DFT results

PBE gives KPrZr₂F₁₂ in R-3m a ρ of 2.66 g cm⁻³ and an energy relative to competing phases of 22 meV per atom. r2SCAN+rVV10 gives RbVP₂S₇ in C2 a current spin polarization along the optimal direction of 0.0 %, a maximum altermagnetic spin splitting of 0.00 eV and an average altermagnetic spin splitting of 0.000 eV. r2SCAN+rVV10 gives Cs₂BaCaCl₆ in Fm-3m a mean atomic volume of 36 Å³ per atom. PBE predicts that Ta₃W₅Ni₂ in P4mm has a ρ of 16.74 g cm⁻³, an energy relative to competing phases of 16 meV per atom, an atomization energy per atom of 7.74 eV per atom and a DOS at E_F of 0.49 per eV per atom. r2SCAN+U predicts that LiCrO2 in Fd-3m has a heat of formation of -2.4 eV per atom. r2SCAN+rVV10 predicts that GdReO₄Br₂ in I-4m2 has a calculated lowest direct bandgap of 2.72 eV. r2SCAN+U predicts that K2Tl2Ni3Cl10 in C2/m has a calculated lowest direct bandgap of 3.11 eV. r2SCAN+rVV10 predicts that TlAgS₂ in Pna2₁ has a ρ of 6.18 g cm⁻³, an atomization energy per atom of 3.12 eV per atom and a DOS at E_F of 0.004 per eV per atom. PBE gives Heusler Ru₂TaGa in Fm-3m a heat of formation of -0.6 eV per atom. r2SCAN+rVV10 predicts that TaTcO₄Cl₄ in Cmm2 has a net magnetization of 0.0 μ_B/atom. r2SCAN+rVV10 gives Mn₂SeS in I-42d a ρ of 4.05 g cm⁻³, an energy relative to competing phases of 14 meV per atom and an atomization energy per atom of 4.18 eV per atom. r2SCAN+U gives SrMn5O6 in C2 a heat of formation of -2.1 eV per atom. r2SCAN predicts that Cs3(TeO3)I in R3m has a net magnetization of 0.0 μ_B/atom. r2SCAN gives SrSi₆ in Cmcm a ρ of 3.15 g cm⁻³, an energy relative to competing phases of 105 meV per atom, an atomization energy per atom of 4.33 eV per atom and a DOS at E_F of 0.26 per eV per atom. r2SCAN predicts that lacunar spinel GaMo₄S₈ in F-43m has a heat of formation of -0.9 eV per atom. r2SCANh gives Ba₂TiReO₆ in P4/mmm a calculated lowest direct bandgap of 2.16 eV and a ρ of 7.80 g cm⁻³. r2SCAN predicts that LuFe₃Co₂ in P6/mmm has a net magnetization of 1.8 μ_B/atom. HSE06 gives Cs₂AgTaS₄ in P-1 a calculated bandgap energy of 3.2 eV. an optimally tuned hybrid predicts that magnesium metasilicate (MgSiO₃) in Pna2₁ has a calculated bandgap energy of 8.9 eV. In the lab, MgSiO3 (enstatite, Pbca) shows a band gap of 8.8 eV (300 K, normal-incidence specular reflectance). r2SCAN predicts that perovskite CaTcO₃ has a net magnetization of 0.0 μ_B/atom. r2SCAN gives ThCo₄Ni in P-6m2 a maximum atomic magnetic moment μ_max of 1.72 Bohr magnetons, a μ_0M of 0.79 T, a magnitude of the spin polarization at the Fermi level of 72 % and an energy of the lowest non-ferromagnetic order relative to the ferromagnetic state of 26 meV per magnetic atom. r2SCAN gives EuSO₄·H₂O in P1 a ρ of 4.14 g cm⁻³, an energy relative to competing phases of 30 meV per atom and an atomization energy per atom of 4.56 eV per atom. PBE predicts that Sr₂Cu₃O₂(BO₃)₂ in C2/m has a mean atomic volume of 14 Å³ per atom. PBE gives ScAl₃O₃N₂ in R3m a mean atomic volume of 11 Å³ per atom.